bowieite (rhodium sesquisulfide), (100) surface plane, S-terminated, with Rh beneath
functional: r²SCAN
surface energy: 0.8 J/m2